1. H2SO4-induced splitting of Ge(OH)3-OGe(OH)3 (GeO2 model cluster) at its Ge–O bond under aqueous conditions, associative route in 1 M pre-associated etchant with 3 extra explicit solvent waters: ωB97M-V/C-PCM//B3LYP-D4 (remark: this method missed its lab check; the change with temperature is unreliable) log10 of the Eyring rate constant per bond (s⁻¹) at 80 °C and 1 M preassociated etchant 5.9, log10 of the Eyring rate constant per bond (s⁻¹) at 160 °C and 1 M preassociated etchant 5.0
2. amorphous InGaZnO_x (In/Ga/Zn molar ratio 1/1/2), O atom (bonded to 2 In and 2 Zn; 3.18 Å from the defect) at interstitial H (charge +1; as a hydroxyl; nearest metals Zn at 2.2 Å, Zn at 2.5 Å, In at 2.6 Å, In at 2.8 Å and In at 2.8 Å): r2SCAN meta-GGA (remark: not checked against measurements; a learned potential made the glass; without the cell's charged background, about 0.2 eV higher per unit of positive charge; with the core hole its sign may differ) initial-state contribution to the O 1s binding energy shift from the average over O atoms in the defect-free film -0.12 eV, initial-state oxygen 1s core-electron binding energy minus that of the same atom without the defect 0.04 eV
3. O vacancy with added H near the amorphous HfO2/amorphous InGaZnO4 interface, in the amorphous HfO2, 1.1 Å away from interface 1: HISS (remark: one site in one model; a nearby site is lower; a lower state of another sort isn't counted; a lower structure may be missing; the passivant doesn't stay bonded at the defect; includes a wider rearrangement of the stack; not checked against measurements) passivation energy with respect to molecular H2 for EF at midgap of amorphous InGaZnO4 (exothermic < 0) -4.75 eV
4. HfO2 (hafnium oxide) [P2_1/c, monoclinic], baddeleyite lattice, a < b < c, β = 100°, stretched along [101], other σij = 0: HSE06 on r2SCAN geometries (remark: the same calculation in r2SCAN missed its lab check) ideal strength in tension, estimated at the strain where the r2SCAN stress peaks 8.72 GPa
5. Mo (molybdenum) [Im-3m, cubic], [010] step on the (100) surface, no reconstruction, monolayer-high, from the (901) vicinal surface with 14.1 Å wide terraces: LDA on rescaled PBEsol geometries (remark: rough, as it depends on the slab's thickness; such dipoles came out smaller than the few measured ones) step-induced dipole moment μ per edge repeat (μ > 0 lowers the work function) 0.027 D
6. 3R-molybdenum disulfide [R3m, rhombohedral], aluminum dopant on a molybdenum site: r2SCAN+rVV10 with HSE06 band edges (remark: the carriers may be the host's own; such peaks were too low in GaN; this method missed its lab check on levels) luminescence peak if a centre of charge 0 captures an electron radiatively 0.97 eV
7. transition state of the gas-phase protolysis CoCp2 + CH3OH → Co(CH3O)Cp + CpH, quartet path: ωB97X-D3(BJ) forming H–C bond length 1.29 Å, Mayer bond order of the incipient H···C bond 0.59
8. amorphous InGaZnO_x (In/Ga/Zn molar ratio 2/1/2), O atom (neighbours Ga at 1.85 Å (which has 4 O), Zn at 2.02 Å (4 O), In at 2.23 Å (4 O), In at 2.34 Å (6 O); 2.58 Å from the defect) at an O vacancy (charge +1; the missing O was bonded to 1 In, 1 Ga and 1 Zn; nearest metals In at 2.1 Å, Zn at 2.2 Å, Ga at 2.5 Å, Zn at 3.4 Å and Zn at 3.5 Å): HSE06 on r2SCAN geometries (remark: a learned potential made the glass; it may ionize in a larger cell; this form is never the stable one in HSE06) s-like net spin within the atom's PAW radius 0.006 electrons, p-electron spin moment of the atom within its PAW sphere 0.051 electrons
9. NbSi2 (niobium disilicide) [P6_222, hexagonal], unsupported (0001) film with a thickness of 0.88 nm, made, 4 monolayers, 300 K, transport along [11-20]: PBEsol + non-self-consistent spin-orbit coupling on rescaled r2SCAN geometries (remark: not checked against measurements) ballistic Landauer conductance per width 6.99 G₀/nm, ballistic conductance normalised to cross-sectional area 0.619 ×10¹⁵ S/m², (G_bal/A)/(G_bal/A)_bulk 1.72, bulk-normalized conductivity (CRTA, same τ as bulk) 1.45
10. Bi (bismuth) [R-3m, rhombohedral], brittle cleavage parallel to the (01-12) crystallographic plane, structure type A7, atomic plane spacing at the cut: 3.07 Å: r2SCAN meta-GGA decohesion energy without relaxation at a separation of 0.15 Å beyond the equilibrium interplanar spacing 0.030 J m-2, decohesion energy without relaxation at a separation of 0.3 Å beyond the equilibrium interplanar spacing 0.103 J m-2, decohesion energy without relaxation at a separation of 0.45 Å beyond the equilibrium interplanar spacing 0.195 J m-2, decohesion energy without relaxation at a separation of 0.55 Å beyond the equilibrium interplanar spacing 0.261 J m-2, decohesion energy without relaxation at a separation of 0.6 Å beyond the equilibrium interplanar spacing 0.294 J m-2, decohesion energy without relaxation at a separation of 0.8 Å beyond the equilibrium interplanar spacing 0.421 J m-2
11. AlMe2Cl adsorbed on bare θ-TaN(0001), ending in Ta, undissociated, 1.12 molecules/nm²: r2SCAN+rVV10 in VASP (remark: this method missed its lab check; the surface is metastable, as it has a lower form; at best metastable, as a reacted form is lower in r2SCAN+rVV10) adsorption energy relative to half a free dimethylaluminium chloride molecule, [AlMe2Cl]2 -1.95 eV
12. the gas-phase dissociative ionization e⁻ + dmae → (CH3)2NCH2CHO⁺ + H + 2 e⁻, parent molecule: 2-dimethylaminoethoxyl radical: PBE0-D3(BJ)//ωB97X-D3(BJ) (remark: not checked against measurements) reaction threshold energy from thermochemistry at 0 K 8.61 eV
13. reaction Ti(N(CH3)2)(NH2)* → Ti(HN(CH3)2)(NH)* on N/Ti-terminated TiN(100): RPBE//rev-vdW-DF2 (remark: this method puts whole depositions too far uphill) reaction energy relative to isolated adsorbed species, without coadsorbate interactions 0.83 eV
14. reaction Si(O)H(OH)⁺(g) → SiO(OH)(g) + H⁺(g): ωB97M-V//ωB97X-D3(BJ) (remark: not checked against measurements) energy change on dissociation at 0 K 6.75 eV
15. a-SiO2 surface with OH coverage of 4.1 nm⁻², etch step (*O)3SiF + PF5(g) → (*O)2SiF2 + *OPF4 (PF5 breaking the Si-O back bond), Si site with initial bond lengths Si-F 1.56 Å and Si-O 1.61, 1.62, 1.63 Å, breaking the 1.61 Å bond, 1.45 nm² cell: transition-state theory on HSE06-D3(BJ)//r2SCAN+rVV10 with a ωB97M-V cluster correction (remark: r2SCAN+rVV10 missed its lab check on barriers; one patch of a glass that a learned potential made; one site of one small amorphous model; the surface is metastable, as it has a lower form) log10 of the reaction rate per free site in s⁻¹ from the gas phase at 1 Torr and 25 °C -11.2, log10 of the reaction rate per free site in s⁻¹ from the gas phase at 1 Torr and 250 °C -6.6, log10 of the reaction rate per free site in s⁻¹ from the gas phase at 1 Torr and 600 °C -4.0, log10 of the rate constant in s⁻¹ for reaction from the adsorbed state at 25 °C -11.1, log10 of the rate constant in s⁻¹ for reaction from the adsorbed state at 250 °C -1.9, log10 of the rate constant in s⁻¹ for reaction from the adsorbed state at 600 °C 3.0
16. Sc2Ru12P7 [P-6], r2SCAN structure: HSE06 hybrid DFT ρλ along the a axis at constant λ 60.4 ×10⁻¹⁶ Ω m², ρ₀λ product along c (constant mean free path approximation) 15.4 ×10⁻¹⁶ Ω m², resistivity-mean free path product ρλ in the constant-λ approximation (from the orientationally averaged conductivity) 30.7 ×10⁻¹⁶ Ω m²
17. Ge (Fd-3m) with Al on 3.12% of the Ge sites (1.4×10²¹ cm⁻³), periodic array of neutral dopants, at the undoped r2SCAN lattice, no spin-orbit coupling, conduction band edge taken at L: HSE06 on r2SCAN geometries (remark: not checked against measurements) Fermi energy below the valence band edge for jellium doping of the pure host to the same hole density 0.492 eV
18. bixbyite indium oxide [Ia-3, cubic], phosphorus dopant on an indium site, Wyckoff 24d, CN = 6 (O), d_avg = 2.19 Å: HSE06 + a hydrogenic model with r2SCAN's band mass (remark: the host's gap may be too narrow) E(+1/+2) - E_VBM 2.51 eV, E_CBM - E(+1/+2) 0.10 eV, E(0/+1) - E_VBM 2.58 eV, E_CBM - E(0/+1) 0.03 eV
19. Si(111) whose top-layer Si atoms each carry one Cl, etch step (*Si)3SiCl + Cl2(g) → (*Si)2SiCl2 + *SiCl (Cl2 breaking the Si-Si back bond), periodic surface cell, 1.15 nm² in area: HSE06-D3(BJ)//r2SCAN+rVV10 (remark: not checked against measurements) adsorption energy of the reactant in the initial state, negative when bound -0.18 eV
20. N on O's site in amorphous In-Ga-Zn oxide (In:Ga:Zn = 1:2:1), charge +1, as N bonded to an O, with O bonded to Ga at 1.88 Å, Zn at 2.28 Å, and N bonded to Zn at 1.93 Å, Ga at 1.93 Å, Ga at 1.95 Å: r2SCAN meta-GGA (remark: a learned potential made the glass) d_O-N 1.505 Å, harmonic frequency of the defect's highest localized mode with the host clamped 828 1/cm, Bader effective charge of that O -0.90 e, Bader effective charge of that N -0.92 e
21. polar orthorhombic (Pca21) HfO2 with Ce on 12.5% of the cation sites, stress-free, one quasi-random Hf28Ce4O64 cell: r2SCAN+rVV10 theoretical density 10.006 g/cm³, effective IR-active phonon frequency 294 1/cm
22. interstitial H in amorphous In-Ga oxide (In:Ga = 1:5), 180-atom sample no. 2: HISS + transition-state theory with r2SCAN prefactors (remark: a learned potential made the glass; the activation energy is too high, to judge by measurements) Ea from an Arrhenius fit of the defect diffusivity over 100–400 °C, charge state +1 1.22 eV, lg(D0 / cm² s⁻¹), charge state +1, Arrhenius fit over 100–400 °C -2.6
23. third transition state in the aqueous cleavage of the Si-O bond of Si(OH)3-OSn(OH)3 (a cluster model of a silicate of Sn) by H3PO4, 3 further explicit waters, etchant at 1 mol/L, associative path; at this point: H transfer: B3LYP-D4/C-PCM silicon–oxygen separation along the bond to the leaving group 1.691 Å, modulus of the imaginary frequency ωi 817 1/cm
24. Zr5NiSb3 [P6_3/mcm, hexagonal], r2SCAN lattice parameters and atomic positions: DFT (PBEsol) ρλ along the a axis at constant λ 37.2 ×10⁻¹⁶ Ω m², ρ₀λ product along c (constant mean free path approximation) 8.42 ×10⁻¹⁶ Ω m², resistivity-mean free path product ρλ in the constant-λ approximation (from the orientationally averaged conductivity) 17.4 ×10⁻¹⁶ Ω m²
25. Sc-doped polar orthorhombic HfO2 (Pca2₁) with Sc on 12.5% of cation sites and charge-compensating vacancies on 3.12% of O sites, at zero stress, single quasirandom Hf28Sc4O62 supercell without domain walls, tensor axes: 1 long axis, 3 along P (P = 0 in fluorite): r2SCAN meta-GGA (remark: not checked against measurements) piezoelectric strain coefficient d33 -1.1 pm/V, piezoelectric strain coefficient d31 -2.2 pm/V, piezoelectric strain coefficient d32 -1.5 pm/V, piezoelectric strain coefficient d15 -1.6 pm/V, piezoelectric strain coefficient d24 7.2 pm/V, piezoelectric strain coefficient d33,f of a laterally clamped film, along c -2.18 pm/V
26. amorphous InGaZnO_x (In/Ga/Zn molar ratio 1/3/2), Ga atom (bonded to 4 O at 1.82 to 1.89 Å), pristine, quenched model 5: LAK on r2SCAN geometries (remark: such values missed their lab check; a learned potential made the glass) ⁷¹Ga quadrupolar coupling constant C_Q -13.4 MHz
27. gas-phase dissociative ionization e⁻ + BH2(NEt2) → BH(NEt2)⁺ + H + 2 e⁻: B2GP-PLYP-D3(BJ)//ωB97X-D3(BJ) (remark: not checked against measurements) reaction threshold energy from thermochemistry at 0 K 10.45 eV
28. TiAl (titanium aluminide) [P4/mmm, tetragonal], unsupported (111) film with a thickness of 0.69 nm, made, indices of the four-atom cell, 3 atomic layers, 300 K, current along [1-10], by projection on atomic spheres: r2SCAN meta-GGA (remark: magnetic here, unlike the bulk, perhaps spuriously; functionals differ widely on its moments) ballistic conductance projected onto layer 1 from the top (Al + Ti), normalized to the total 35.0 %, ballistic conductance projected onto layer 2 from the top (Al + Ti), normalized to the total 30.0 %
29. amorphous Si3N4 with 4.3 NH2 and 4.3 NH per nm², reaction Ru(tmm)(CO)3 → Ru(tmm)(CO)2* + CO (Ru(tmm)(CO)3 = tricarbonyl(trimethylenemethane)ruthenium) at a full inhibitor layer of 1,2,4-triazole (bound by triazole + NH2* → C2H2N3* + NH3; 3.4 per nm²), less one molecule per cell,, 1.16 nm² cell: r2SCAN+rVV10 (remark: one patch of a glass that a learned potential made; the slab has a lower form) Bader partial charge on the reacting N atom in the transition-state structure -1.63 e, Bader partial charge on the reacting Ru atom in the transition-state structure 0.81 e, Bader partial charge on the reacting C atom in the transition-state structure 1.16 e
30. B2 PdCu: r2SCAN with spin–orbit coupling (remark: not checked against measurements) AFS (sum of spin-up and spin-down) 30.4 Å⁻², vF (Fermi-surface average) 7.00 ×10⁵ m/s, Fermi-level DOS per atom 0.604 states/(eV atom)
31. YMgIn [P-62m], r2SCAN structure: HSE06 + Boltzmann transport with a constant mean free path (remark: not checked against measurements) three-axis average of the transverse orbital MR at a field-mean free path product of 100 T nm 1.7 %, three-axis average of the transverse orbital MR at a field-mean free path product of 1000 T nm 94 %, orbital Δρ∥/ρ0 averaged over three axes at Bℓ = 100 T·nm 0.39 %, orbital Δρ∥/ρ0 averaged over three axes at Bℓ = 1000 T·nm 10 %
32. lone tantalum adatom on suspended monolayer 1H-MoSe2 with one oxygen dopant replacing an Se atom of the upper face: rev-vdW-DF2 on r2SCAN+rVV10 geometries (remark: not checked against measurements; the atom pulls one of the sheet's from its place; a trap on the path costs more to leave; leaving the opening costs more) penetration barrier from above, relative to the landing site 0.79 eV, energy barrier for penetration through the sheet from below, measured from the landing site 1.77 eV